DFT results

Si5C3Ge2 (space group I-4m2) by PBE+SOC → density of states within about 0.2 eV of the Fermi energy 0.209 states/eV per atom